Simulation summary

When a Cr substitutional on In (Cr_In) in cubic InP in #216 (neutral defect with 3 unpaired electrons, concentration 1 × 10²⁰ cm⁻³) is calculated with r²SCAN + T-matrix and Boltzmann transport (remark: this method missed its lab check; leaves out scattering by the defect's spin or reorientation; rough, as its electronic state depends on the k-points), the mode-averaged phonon scattering rate at 0.5 THz due solely to defect-induced mass disorder is 0.015 ns⁻¹, the mode-averaged phonon scattering rate at 1 THz due solely to defect-induced mass disorder is 0.29 ns⁻¹, the mode-averaged phonon scattering rate at 1.5 THz due solely to defect-induced mass disorder is 2.2 ns⁻¹, the mode-averaged phonon scattering rate at 2 THz due solely to defect-induced mass disorder is 13 ns⁻¹ and the mode-averaged phonon scattering rate at 3 THz due solely to defect-induced mass disorder is 59 ns⁻¹.
We ran DFT-HSE06 on Li on Mg's site next to Na on Mg's site in MgO in Fm-3m (in its lowest form at each charge) (remark: the supercell may bias an open shell's anisotropy; not checked against measurements) and found that its (0/-1) charge transition level above the VBM at -1.5% hydrostatic volume change is 0.594 eV, its (0/-1) charge transition level above the VBM at +1.5% hydrostatic volume change is 0.599 eV, its defect level (0/-1) above Ev with -2% biaxial strain in the (001) plane, in the energetically preferred orientation is 0.532 eV, its defect level (0/-1) above Ev with +2% biaxial strain in the (001) plane, in the energetically preferred orientation is 0.556 eV, its defect level E(0/-1) − Ev in the most stable orientation, uniaxially stressed along [110] to -1% strain is 0.577 eV and its defect level E(0/-1) − Ev in the most stable orientation, uniaxially stressed along [110] to +1% strain is 0.577 eV.
We ran RPBE on rescaled r²SCAN geometries on a freestanding [110]-oriented nanowire, 0.99 nm in diameter, of Os2Al3 in #139 (25 atoms per unit cell, composition Al15Os10, T = 300 K, transport along the wire axis) (remark: not checked against measurements; partly reconstructed from the ideal cut; functionals differ widely on its moments) and found that its ballistic conductance is 3.44 G₀, its area-specific ballistic conductance G_bal/A is 0.334 ×10¹⁵ S/m², its specific ballistic conductance (G/A) divided by its bulk value is 0.600 and its bulk-normalized conductivity (CRTA, same τ as bulk) is 0.230.
We ran RPBE//rev-vdW-DF2 on the reaction Al(CH3CH(CH2)CH3)* + H* → Al* + CH3CH(CH3)CH3* on Al/Cu-terminated η2-CuAl(001) (axes b < c < a) (remark: a lower minimum lies just before the saddle) and found that its activation energy relative to the separately adsorbed reactants is 1.36 eV.
We ran DFT-r2SCAN on fluorine displaced off-center from the aluminum lattice site in Ni2Al3 in #164 (Al(2d) site) (remark: not checked against measurements; a lower pair with a displaced host atom isn't counted; only metastable, as the same atoms are lower as a pair) and found that its formation energy relative to the most stable F site in the extreme Ni-rich limit, where a native defect has zero formation energy is 2.15 eV.
We ran DFT-r2SCAN on a Ga atom (bonded to 5 O; to 6 O without the defect; 2.21 Å from the defect) at an O vacancy holding one H (charge +1; as H on metal; the missing O was bonded to 1 In and 2 Ga; nearest metals Ga at 1.9 Å, Ga at 2.2 Å, In at 2.8 Å, In at 3.4 Å and In at 3.5 Å) in amorphous oxide with a metal composition of In:Ga:Zn = 3:1:1 (remark: not checked against measurements; a learned potential made the glass; without the cell's charged background, about 0.2 eV higher per unit of positive charge; with the core hole its sign may differ) and found that its initial-state Ga 1s core-level binding energy shift relative to the Ga average in the defect-free film is 0.07 eV and its Ga 1s binding energy shift in the initial-state approximation, relative to the same atom without the defect is 0.39 eV.
We ran DFT-r2SCAN on Pd_Nb in a-NbN (averaged over sites) (remark: not checked against measurements; a learned potential made the glass; some hops end in hardly any well; only 2 sites gave a value; sites were chosen for an easy hop of the host's atom) and found that its Em (hop into adjacent Nb vacancy) is 0.10 eV.
We ran DFT-PBEsol on a substitutional Ga impurity (Ga_Ta) in Ta in #229 (remark: this method missed its lab check) and found that its relaxation volume is -2.5 Å^3, its slope of the defect formation energy versus biaxial strain in the (110) plane (tensile positive) is 31 meV/% and its strain coefficient of the formation energy for uniaxial stress along [100], tension positive is 8 meV/%.
When a Sc substitutional on As (Sc_As) in monoclinic As2Se3 (4e site, 3-fold Se coordination, ⟨d⟩ = 2.42 Å) is calculated with DD-RSH-CAM (remark: a further charge may be stable), the highest stable defect charge state is 2 e.
When Pb substituting for Mo in free-standing monolayer 2H-MoS2 is calculated with DFT-HSE06 (remark: the same atoms are lower as another defect; such values missed their lab check), the (+/0) thermodynamic transition level above the valence band edge is 0.42 eV, the (+/0) thermodynamic transition level below the conduction band edge is 1.80 eV, the position of the +1/0 defect transition level relative to E_vac is -5.95 eV, the (0/-) thermodynamic transition level above the valence band edge is 1.25 eV, the (0/-) thermodynamic transition level below the conduction band edge is 0.97 eV and the position of the 0/-1 defect transition level relative to E_vac is -5.12 eV.
We ran PBEsol on HSE06 geometries on a Nb substitutional on Zr neighboring a Si substitutional on Zr (Nb_Zr–Si_Zr) in baddeleyite (ZrO2) (charge -1, spin 1, about C1 symmetry, nucleus: O with 1 Si at 1.69 Å, 1 Zr at 2.16 Å and 1 Nb at 2.26 Å, 2.26 Å from the atom with the most spin) and found that its isotropic part of the ¹⁷O hyperfine tensor is 1.68 MHz, its anisotropic ¹⁷O hyperfine coupling constant b (A∥ = a + 2b) is -1.83 MHz, its ¹⁷O NQCC is -3.61 MHz and its N↑ − N↓ in the atom's Voronoi cell is 0.060 electrons.
We ran DFT-HSE06 on tetragonal (P42/nmc) ZrO2 with Sc on 6.25% of the cation sites and W on 3.12% of the cation sites (stress-free, one quasi-random Zr29Sc2WO64 cell) (remark: not checked against measurements) and found that its calculated bandgap energy (counting any defect levels) is 4.7 eV.
When the reaction In* + 3 F* + 2 CH3CN(g) → In vacancy + InF3(CH3CN)2(g) at a top In atom (originally bonded to 6 F) on InF3(01-12) slab (in-plane supercell area: 1.17 nm2) is calculated with rev-vdW-DF2//r²SCAN+rVV10 (remark: not checked against measurements), the overall ΔE per removed atom is 2.73 eV.
When the bond-breaking step CH3CH(CH3)OH* → CH3C(CH3)OH* + hydrogen adatom on iridium (111) with a preadsorbed PF3 density of 2.9 nm⁻² (periodic surface cell of 1.03 square nanometres) is calculated with harmonic transition-state theory on r²SCAN+rVV10//rev-vdW-DF2 (remark: the same calculation in rev-vdW-DF2 missed its lab check on clean surfaces' barriers; any barrier to entering the layer is left out; may be too fast, as any rise to the separated fragments isn't counted), the log10 of the reactive sticking probability at 300 °C, assuming no blocking by the layer is -0.2.
When a B substitutional on Si neighboring an interstitial F atom (B_Si–F_i) in 4H-SiC (4H polytype, charge -1, spin 1/2, on the quasi-cubic site of Si, about C1 symmetry, nucleus: F with 1 B at 1.39 Å, part of the defect, 1.9 Å from the atom with the most spin) is calculated with DFT-HSE06 (remark: this charge is never the stable one; in a test radical the isotropic part was over 25% off the all-electron value), the principal value of A(¹⁹F) with the smallest magnitude is 1113 MHz, the ¹⁹F hyperfine A-tensor eigenvalue with the second-largest absolute value is 1114 MHz, the largest-magnitude principal value of the ¹⁹F hyperfine tensor is 1482 MHz and the core-polarization contribution to the isotropic ¹⁹F hyperfine constant is -65.1 MHz.
We ran r²SCAN+rVV10 on the etch step (*Ge)(*GeF)(*Si)SiF + F(g) → (*Ge)(*GeF)SiF2 + *Si• (F• breaking the Si-Si back bond) on Si0.5Ge0.5(100)-(2×1), with one F on each dimer atom (at a site where one Si atom starts bonded to F at 1.59, Si at 2.36, Ge at 2.39, Ge at 2.47 Å, 1.22 nm² cell) (remark: this method missed its lab check on barriers; a barrierless path may exist; a structure isn't fully relaxed; its electronic state is in doubt; one random arrangement of the alloy; semilocal DFT tends to lower or remove radicals' barriers; the etchant has already bound at the start; the saddle covers only part of the step; the saddle may be that of another motion) and found that its energy barrier for the back reaction is 0.89 eV.